{"compound": "CrB-type CuZr", "system": "uniaxial [001] strain of +3%", "method": "MS2", "N(E) within ~0.2 eV of E_F [states/eV per atom]": 0.960, "mean carrier speed at the Fermi energy [10⁵ m/s]": 2.362}
{"compound": "Sn1 Ti2 Zn1", "space_group": "Pmmm", "system": "external pressure of 6 GPa", "method": "r2SCAN+rVV10", "N(E) within ~0.2 eV of E_F [states/eV per atom]": 0.639, "mean carrier speed at the Fermi energy [10⁵ m/s]": 3.728}
{"compound": "Ge1 Pt4 Si3", "space_group": "Pm", "method": "r2SCAN meta-GGA", "N(E) within ~0.2 eV of E_F [states/eV per atom]": 0.223}
{"compound": "Co1 Ni1 Si2", "space_group": "Pmn2_1", "system": "ε_biax = +3% in the (100) plane", "method": "DFT (PBEsol)", "N(E) within ~0.2 eV of E_F [states/eV per atom]": 0.384, "energy difference ΔE with respect to the unstrained lattice [meV per atom]": 8.094, "direction-averaged in-plane stress σ_ip (positive for tension) [GPa]": 4.163}
{"compound": "Hf2N", "space_group": "P42/mnm", "system": "at 16 GPa", "method": "optB88-vdW", "N(E) within ~0.2 eV of E_F [states/eV per atom]": 0.423}
{"compound": "CuZnAsF", "space_group": "P3m1", "system": "at 6 GPa", "method": "r2SCAN meta-GGA", "N(E) within ~0.2 eV of E_F [states/eV per atom]": 0.244, "mean carrier speed at the Fermi energy [10⁵ m/s]": 6.928}
{"compound": "tetrataenite (NiFe)", "system": "uniaxial [100] strain of +1.5%", "method": "LDA (VWN)", "N(E) within ~0.2 eV of E_F [states/eV per atom]": 0.704, "mean carrier speed at the Fermi energy [10⁵ m/s]": 4.197, "spin polarization P close to the Fermi level [%]": -25.75, "largest on-site spin moment [μ_B]": 2.490, "observed": "unstrained Fe0.5Ni0.5 (alloy, Fm-3m): ordered moment 2.54 μB (single crystal, for Fe, 300 K, disordered, neutron scattering)"}
{"compound": "Al1 Ga1 N4 P2", "space_group": "Pmm2", "method": "DFT-LDA", "N(E) within ~0.2 eV of E_F [states/eV per atom]": 0.128}
{"compound": "Ge1 Si5 Ta1 W2", "space_group": "Cm", "method": "DFT (PBE)", "N(E) within ~0.2 eV of E_F [states/eV per atom]": 0.255}
{"compound": "C1 Ge1 Si2", "space_group": "Pmn2_1", "system": "ε_biax = +0.75% in the (001) plane", "method": "TPSS", "N(E) within ~0.2 eV of E_F [states/eV per atom]": 0.112, "energy difference ΔE with respect to the unstrained lattice [meV per atom]": 1.014, "direction-averaged in-plane stress σ_ip (positive for tension) [GPa]": 1.551}
{"compound": "Cu1 O2 Pb1", "space_group": "P4/nmm", "system": "ε_biax = -1.6% in the (001) plane", "method": "rev-vdW-DF2", "N(E) within ~0.2 eV of E_F [states/eV per atom]": 0.253, "energy difference ΔE with respect to the unstrained lattice [meV per atom]": 6.473, "direction-averaged in-plane stress σ_ip (positive for tension) [GPa]": -3.958}
{"compound": "Co1 Mo1 Ti1", "space_group": "Ima2", "system": "ε_biax = +2.4% in the (100) plane", "method": "r2SCAN+rVV10", "N(E) within ~0.2 eV of E_F [states/eV per atom]": 1.038, "energy difference ΔE with respect to the unstrained lattice [meV per atom]": 18.11, "direction-averaged in-plane stress σ_ip (positive for tension) [GPa]": 8.415}
{"compound": "S4 V1 W1", "system": "isolated sheet, in-plane strain: +2.4%, biaxial", "method": "DFT (PBEsol)", "N(E) within ~0.2 eV of E_F [states/eV per atom]": 0.459, "energy difference ΔE with respect to the unstrained lattice [meV per atom]": 16.14, "avg. in-plane σ_2D (tension > 0) [N/m]": 3.557}
{"compound": "Mo1 Nb1 S4", "system": "isolated sheet, uniaxial ΔL/L_0 = +1.5% along the in-plane direction orthogonal to a shortest lattice vector", "method": "PW91", "N(E) within ~0.2 eV of E_F [states/eV per atom]": 0.478}
{"compound": "HfPtSi2", "space_group": "Pmn21", "method": "rev-vdW-DF2", "N(E) within ~0.2 eV of E_F [states/eV per atom]": 0.299}
{"compound": "Cr1 Ga1 Mn2 N1", "space_group": "P4/mmm", "system": "ε_biax = -3% in the (001) plane", "method": "r2SCAN meta-GGA", "N(E) within ~0.2 eV of E_F [states/eV per atom]": 0.580, "spin polarization P close to the Fermi level [%]": -25.36, "largest on-site spin moment [μ_B]": 2.544}
{"compound": "CuO", "system": "sheet, -1.2% uniaxial strain in its plane, at right angles to a shortest lattice vector", "method": "DFT (PBEsol)", "N(E) within ~0.2 eV of E_F [states/eV per atom]": 0.440, "uniaxial membrane stress (negative in compression) [N/m]": -0.906}
{"compound": "Re1 S1 Te1", "space_group": "R3m", "system": "external pressure of 3 GPa", "method": "PBE+D3(BJ)", "N(E) within ~0.2 eV of E_F [states/eV per atom]": 0.696, "mean carrier speed at the Fermi energy [10⁵ m/s]": 3.492}
{"compound": "Fe1 Mn1 Ni2", "space_group": "I-4m2", "system": "uniaxial [100] strain of +1.5%", "method": "DFT (PBEsol)", "remark": "not the ground state; doubtful: the cells may be in different spin or electronic states, so their differences needn't come from the stated change", "N(E) within ~0.2 eV of E_F [states/eV per atom]": 0.950, "mean carrier speed at the Fermi energy [10⁵ m/s]": 2.373, "spin polarization P close to the Fermi level [%]": -20.58, "largest on-site spin moment [μ_B]": 3.039, "energy difference ΔE with respect to the unstrained lattice [meV per atom]": 5.415, "applied uniaxial stress (σ > 0 for tension) [GPa]": 0.847}
{"compound": "CaGa2H2", "space_group": "P-3m1", "method": "DFT (PBEsol)", "N(E) within ~0.2 eV of E_F [states/eV per atom]": 0.053}
{"compound": "Ca2Ge", "space_group": "P63/mmc", "method": "PBE+SOC", "N(E) within ~0.2 eV of E_F [states/eV per atom]": 0.086}
{"compound": "AgVP2", "space_group": "R-3m", "method": "vdW-DF-C09", "remark": "doubtful", "N(E) within ~0.2 eV of E_F [states/eV per atom]": 0.333}
{"compound": "As1 Ga2 Sb1", "space_group": "R3m", "system": "at the lattice parameters of In2AsSb", "method": "DFT (PBEsol)", "remark": "doubtful", "N(E) within ~0.2 eV of E_F [states/eV per atom]": 0.079}
{"compound": "S4 W1 Zr1", "space_group": "P-6m2", "system": "+2% equibiaxial strain in (0001), other strain components zero", "method": "DFT-LDA", "remark": "doubtful: the average over energy may be far from the value at the Fermi level itself, and can even change the other way", "N(E) within ~0.2 eV of E_F [states/eV per atom]": 0.218}